Calculated properties

According to PW91, L1₀-ordered AuAg(101) surface (9.6 Å film) has a work function of 4.9 eV.
According to r2SCAN+rVV10, reidite (ZrSiO₄) has a calculated band gap E_g of 4.8 eV. In experiments on ZrSiO4 (phase not stated), the band gap is 6.5 eV.